LuSc₂Co₃C₆ [C2] by r²SCAN+rVV10 → volume 10.6 Å³ per atom
InGaB2As4 [Amm2] by r²SCAN → volume 19.2 Å³ per atom